First-principles data

- O-MoO2Br*-bearing amorphous Al2O3 surface with 7.2 OH per nm², made by O-H* + MoO2Br2 → O-MoO2Br* + HBr, reaction MoO2Br* + H2 → MoHOBr(OH)*, A = 1.11 nm², P = 10 Pa: transition-state theory on r2SCAN+rVV10 (remark: not checked against measurements; one patch of a glass that a learned potential made; the product can fall back, so it assumes a further step that takes 1 s; the slab has a lower form; with estimated vibrations) log10 of the net rate per site in s⁻¹, ignoring competing reactions (150 °C) -16.9, log10 of the net rate per site in s⁻¹, ignoring competing reactions (250 °C) -15.6, log10 of the net rate per site in s⁻¹, ignoring competing reactions (350 °C) -14.9, log10 of the net rate per site in s⁻¹, ignoring competing reactions (450 °C) -14.4